DFT results

low-cristobalite SiO2(101) (single-silanol coverage: 4.9 nm⁻²), band of the bend of CH bonded to two C and Hf (the 6th highest in wavenumber of 6 such; 3 modes per cell) at the reacting site before the step O-Hf(C5H5)(NMe2)(OH)* + H2O → O-Hf(C5H5)(OH)2* + HNMe2 (earlier: HfCp(NMe2)3 binds at O-H and loses NMe2 as HNMe2, then H2O replaces the grafted group's NMe2 with OH, releasing HNMe2), 1.6 nm² cell
functional: DFT (PBEsol)
remark: not checked against measurements
infrared intensity I⊥ (per cell, field perpendicular to the surface plane): 34 km/mol